cesium strontium fluoride Cs2SrF4 (space group Cmce, no. 64) by DFT (PBEsol) => magnetic moment 0.00 Bohr magnetons per atom
GeNCl (space group P3m1) by rev-vdW-DF2 => magnetic moment 0.00 Bohr magnetons per atom
Y(OH)F2·H2O (space group Pbcm) by r2SCAN+rVV10 => magnetic moment 0.00 Bohr magnetons per atom
ScSCl (space group Pmmn, no. 59) by r2SCAN+rVV10 => magnetic moment 0.00 Bohr magnetons per atom
cesium bismuth bromide CsBi2Br7 (space group Pnma, no. 62) by HSEsol => magnetic moment 0.00 Bohr magnetons per atom
NdNiGa2 (space group Cmmm) by DFT (PBE) (remark: 4f moments left out) => magnetic moment 0.00 Bohr magnetons per atom
silver iodide AgI (space group P6_3/mmc, no. 194) by r2SCAN+D4 => magnetic moment 0.00 Bohr magnetons per atom
LuNi4Al8 intermetallic (space group I4/mmm, no. 139) by r2SCAN meta-GGA => magnetic moment 0.00 Bohr magnetons per atom